Simulation summary

Within PBEsol, ordered Ga0.875Al0.125P0.25As0.75 in R3 (+1.2% equibiaxial strain in (0001)) is found to have a (0001) out-of-plane strain of -0.686 %.

Within PBE+D3(BJ), GaAl5Sb6 in Pm is found to have a computed band-gap energy of 0.9 eV.

Within PBEsol, calcium zinc molybdenum oxide (Ca2ZnMoO6) in I4/m (remark: without LO-TO splitting) is found to have a highest-frequency Γ mode without LO–TO splitting of 810 cm⁻¹.

ordered Mg2Ge0.5Si0.5O4 in P3m1 (+1.5% equibiaxial strain in (10-10)) was studied in rigid-ion Morse (force field), where its energy difference ΔE with respect to the unstrained lattice equals 3.257 meV atom⁻¹ and its average of the two in-plane principal stresses (tension taken as positive) equals 3.105 GPa.